Simulation summary

* non-crystalline InGaZnO4, Zn atom (bonded to 4 O; 2.73 Å from the defect) at interstitial H (charge -1; as H on metal; nearest metals Zn at 1.7 Å, Ga at 1.7 Å, Zn at 2.7 Å, Ga at 3.2 Å and Ga at 3.2 Å): LAK on r²SCAN geometries (remark: such values missed their lab check; a learned potential made the glass; usually not the lowest form at this charge) quadrupole coupling C_Q of ⁶⁷Zn -21.3 MHz
* gas-phase reaction AlH3(NCMe) → AlH3 + MeCN, NCMe: acetonitrile: a collision-limit estimate on CCSD(T)//PBE0-D3(BJ) (remark: not checked against measurements) log10 of an upper bound on the high-pressure rate constant in s⁻¹ (200 °C) 7.3, log10 of an upper bound on the high-pressure rate constant in s⁻¹ (300 °C) 9.0, log10 of an upper bound on the high-pressure rate constant in s⁻¹ (400 °C) 10.1
* p(2×2) asymmetric-dimer structure of clean Ge(100), SiH2Cl2 adsorbed, 10 Pa gas pressure, 1.28 nm² cell: transition-state theory on r²SCAN+rVV10 log10 of the equilibrium fractional coverage by the intact molecule, ignoring reactions (250 °C) -7.7
* the reaction POF3* → PF2O* + F* on Mo(110): rev-vdW-DF2 (remark: this method missed its lab check) activation barrier from the adsorbed reactant 0.00 eV, energy of the transition state relative to the gas-phase reactant -1.76 eV